DFT results

A Cl atom (bonded to S; one of 2 alike) of gaseous sulfuryl chloride (SO2Cl2) (molecule in vacuo) was studied in r2SCAN+rVV10, where its bonded Cl–S distance equals 2.03 Å.
Within r2SCAN+rVV10, a Cl atom (bonded to S, and to Ni of the surface; one of 2 alike) of intact adsorbed SOCl2 on bare NiSi (010) substrate (Pnma axes, b < a, c) (surface coverage 0.89 nm⁻²) (remark: the thin slab distorts; the surface is metastable, as it has a lower form; at best metastable, as a reacted form is lower) is found to have a bonded Cl–S distance of 2.41 Å, a Cl–Ni bond length to the surface of 2.26 Å and a vertical offset Δz from the highest non-H atom of the pre-adsorption surface of 2.3 Å.